Simulation summary

HSE06 hybrid DFT run on O vacancy close to the o-HfO2(100)/a-SiO2 heterointerface, 1.9 Å deep in the a-SiO2 layer measured from interface 1, bonded to 2 Si (remark: one site in one model; shallow levels aren't counted; the defect moves or rebonds away from this site) finished: thermodynamically stable charge state at EF = E_VBM of orthorhombic HfO2 = 2 e, stable charge state with the Fermi level at the CBM of orthorhombic HfO2 = 0.00 e